Simulation summary

* BaPdAs, slab cut parallel to the (11$\bar{2}$0) plane, film thickness ~9 Å: vdW-DF2 density of states within about 0.2 eV of the Fermi level 0.775 states/eV per atom
* Mn$_2$Rh$_3$Ge(11$\bar{2}$0) slab [P$\bar{3}$m1], film thickness 4.2 Å: PBEsol net magnetic moment 1.44 μB/atom
* Ni$_2$Ga$_2$Al [P$\bar{3}$m1]: HSE06 density of states within about 0.2 eV of the Fermi level 0.213 states/eV per atom
* BaSr$_2$Cu [R3m], K incorporated on the Sr sublattice (site 2 of 2), substituted fraction x = 1/14: HSEsol density of states within about 0.4 eV of the Fermi level 0.859 states/eV per atom
* Cu3Si [Pm-3m], (311) surface, 9.7 Å film: BEEF-vdW work function 4.77 eV
* Nb$_2$RhCo$_2$ [P4/mbm]: PBEsol density of states within about 0.4 eV of the Fermi level 0.888 states/eV per atom
* BaAg2Ge2, (100) film, about 9 Å thick: LDA (remark: doubtful) density of states within about 0.2 eV of the Fermi level 0.420 states/eV per atom
* ZrV4Ru5 [P4/mmm], neutral Zr vacancy, 40-atom cell, from the pure elements: r2SCAN formation energy 3.11 eV